Q: What does HSE06 on r2SCAN geometries give for a Ga atom (bonded to 5 O; 2.76 Å from the defect) at interstitial H (charge -1; as a hydroxyl; nearest metals In at 2.6 Å, In at 2.6 Å, Ga at 2.7 Å, Ga at 2.8 Å and In at 2.8 Å) in InGaZnO4 in a low-density amorphous state at 5.24 g/cm³ (remark: such values missed their lab check; a learned potential made the glass; metals trap two of the electrons, and in HSE06 such forms are almost never as stable as charge +1)?
A: The gallium-71 quadrupolar coupling C_Q is 17.6 MHz.